Within r2SCAN meta-GGA, La2Y3Au2 in C2/m is found to have a ΔH_f of -0.56 eV/atom.
Ca2Cu3Ge2 in C2/m was studied in r2SCAN meta-GGA, where its ΔH_f equals -0.34 eV/atom.
Within r2SCAN meta-GGA, ZrTaPt4 in C2/m is found to have a ΔH_f of -0.96 eV/atom.
AcPuPO2 in Cmcm was studied in r2SCAN meta-GGA, where its ΔH_f equals -2.83 eV/atom.
Tl2PbV3F12 in C2/m was studied in r²SCAN+U, where its ΔH_f equals -2.81 eV/atom.
Within r2SCAN meta-GGA, CuAg4Ga7 in P-3m1 is found to have a ΔH_f of 0.05 eV/atom.
Y3MgRu in Fmmm was studied in r2SCAN meta-GGA, where its ΔH_f equals -0.23 eV/atom.
Within r²SCAN+rVV10, Na3CmCl6 in R3 is found to have a ΔH_f of -2.31 eV/atom.
Within r2SCAN meta-GGA, CoPt4 in I4/m is found to have a ΔH_f of -0.08 eV/atom.
BaMgCdBi2 in P3m1 was studied in r²SCAN+rVV10, where its ΔH_f equals -0.67 eV/atom.
Within r²SCAN+U, Mn3Cm2Sb3O14 in C2/m is found to have a ΔH_f of -2.29 eV/atom.
Within r²SCAN+rVV10, Na2TlCl3 in Pmc21 is found to have a ΔH_f of -1.78 eV/atom.